Calculated properties

formula  symmetry  functional  mean atomic volume [A^3/atom]
rhombohedral PdNiSi₄  R3̄m  DFT-PBEsol  14.5
monoclinic Hf₇TaC₅  Cm  MACE-MPA-0 (machine-learned potential)  14.9
trigonal ordered Cd₀.₅Hg₀.₅S₀.₅Te₀.₅  P3m1  PET-OMAD-S+D3(BJ) (machine-learned potential)  28.5
orthorhombic RuMo₂IrSi₈  Cmmm  PET-OMAD-S (machine-learned potential)  15.0